According to BLYP, ZnO (P3m1) has a hole mass (harmonic mean over directions) of 0.454 m_e. When ZnO (wurtzite, P63mc) is measured, the hole mass is 0.59 m_e.
At the r²SCAN level, chalcopyrite CdSiAs2 (I-42d) (+2% uniaxial strain along [001], other dimensions held) shows a hole mass (harmonic mean over directions) of 0.152 m_e, an energy relative to the unstrained cell of 2.404 meV/atom and a uniaxial stress, positive in tension of 1.748 GPa.
At the HSE06+D3 level, C4H12Br4FeP (F-43m) (2 GPa) shows a hole mass (harmonic mean over directions) of 0.885 m_e and a largest spin moment on one atom of 3.930 μB.
According to TASK, PbSnS2 (Amm2) (+2% (001) biaxial strain, out-of-plane dimension fixed) has a hole mass (harmonic mean over directions) of 0.264 m_e.